Computed values

sulvanite-type copper tantalum sulfide (110) was studied in r2SCAN, where its surface energy equals 0.65 J/m2.

YHfPd6 [R-3m] was studied in r2SCAN, where its bulk modulus equals 163 GPa.

H in an interstitial position (H_i) in I4Nb2Se3Te [P1] was studied in the study of a defect (r2SCAN+rVV10, against HSE06's band edges), where its defect's formation energy in mid-gap, under the growth that favours it equals 1.54 eV.

GeO3Sn [R-3] was studied in r2SCAN, where its binding energy of a hydrogen-like acceptor equals 136.2 meV, its orbital radius of a hydrogen-like acceptor equals 6.0 Å, its binding energy of a hydrogen-like donor equals 282.9 meV, its orbital radius of a hydrogen-like donor equals 3.0 Å and its static permittivity that screens a point charge equals 8.9.

Within an optimally tuned hybrid (PBE-based), AlCdLiP2 [I212121] is found to have a tuned share of exact exchange at short range of 24.0 % and a spread of the Wannier function that it's tuned on of 3.50 Å².

Within r2SCAN, CsCl-type AuCd is found to have a computed band gap of 0.00 eV.

Within r2SCAN+U, Ni11O13Zn2 (011) [Immm] is found to have an adsorption energy of H on an anion of -0.49 eV.

Within r2SCAN, the (201) surface of MgNiIr5CdB2 [P2/m] is found to have a surface energy of 1.93 J/m2.